Simulation summary

vdW-DF2 predicts that 1,4-di-tert-butyl-1,4-diazabutadiene adsorbed on bare Cu(111) (coverage 0.67 per nm², intact) has a shortest N-Cu bond length between adsorbate and surface of 2.13 Å.
r²SCAN+rVV10 predicts that N adatom on clean Cu2O(111) (coverage 0.81 per nm²) (remark: distant slab atoms move, so it may depend on the cell's size; the surface is metastable, as it has a lower form) has a shortest N-Cu bond length between adsorbate and surface of 1.77 Å.